Task: estimate the r²SCAN result for LaSn in Pm-3m (no spin).
Answer: density 6.83 g/cc, E<sub>coh</sub> per atom 4.32 eV atom⁻¹ and DOS at E<sub>F</sub> 1.37 per eV per atom

Task: estimate the r2SCANh result for NaAlP2 in I-4m2.
Answer: theoretical VBM–CBM gap 0.10 eV

Q: What does r²SCAN give for scheelite-type ReRbO<sub>4</sub>?
A: The density is 4.94 g/cc, the ΔE vs. competing phases is -184 meV/atom and the E<sub>coh</sub> per atom is 5.33 eV atom⁻¹.
When it is measured, the density is 4.99 g/cm³ (H0_4).

Task: estimate the r²SCAN result for CuKCl<sub>2</sub>F in I4/mcm.
Answer: V/N 20.1 Å^3/atom

Q: What does HSE give for BeSiB<sub>2</sub>O<sub>6</sub> in P1?
A: The formation energy is -2.61 eV atom⁻¹.

Q: What does r2SCAN+rVV10 give for PbMgLi<sub>2</sub> in Fm-3m?
A: The G is 22 GPa and the E-modulus is 54.3 GPa.

Task: estimate the GGA-PBE result for RbCuO in R-3c.
Answer: theoretical VBM–CBM gap 0.93 eV

Task: estimate the r²SCAN result for Fe<sub>2</sub>LaSrO<sub>6</sub> in R-3.
Answer: density 6.18 g/cc, ΔE vs. competing phases -4 meV/atom and E<sub>coh</sub> per atom 5.76 eV atom⁻¹

Q: What does r2SCAN+U give for MnHf2Cl6 in P-3m1?
A: The V/N is 22.3 Å^3/atom.

Task: estimate the r²SCAN result for RuFeCu<sub>2</sub>S<sub>4</sub> in I-42m.
Answer: density 4.81 g/cc, ΔE vs. competing phases 179 meV/atom, E<sub>coh</sub> per atom 4.18 eV atom⁻¹ and DOS at E<sub>F</sub> 0.40 per eV per atom

Q: What does GGA-PBE give for IrNb<sub>3</sub>B<sub>4</sub> in Pmmm?
A: The density is 9.66 g/cc, the ΔE vs. competing phases is 48 meV/atom, the E<sub>coh</sub> per atom is 7.37 eV atom⁻¹ and the DOS at E<sub>F</sub> is 0.53 per eV per atom.

Q: What does r²SCAN give for AuSbTe in C2/c?
A: The formation energy is -0.14 eV atom⁻¹.

Task: estimate the PBEsol+U+V result for NiO<sub>2</sub>H in Cm (element: Ni).
Answer: mean linear-response U 9.51 eV, average intersite interaction V with the ligands from linear-response theory 1.14 eV and d character of the VBM (PBEsol+U+V) 13 %

Q: What does r²SCAN give for Li<sub>2</sub>SiN<sub>2</sub> in P2<sub>1</sub>2<sub>1</sub>2<sub>1</sub>?
A: The formation energy is -1.06 eV atom⁻¹.

Q: What does r²SCAN give for Y3NiAl2Si3 in Amm2?
A: The density is 4.53 g/cc, the ΔE vs. competing phases is 82 meV/atom, the E<sub>coh</sub> per atom is 4.96 eV atom⁻¹ and the DOS at E<sub>F</sub> is 0.40 per eV per atom.

Task: estimate the r2SCAN+rVV10 result for Th2SiTe2 in R-3m.
Answer: V/N 34.4 Å^3/atom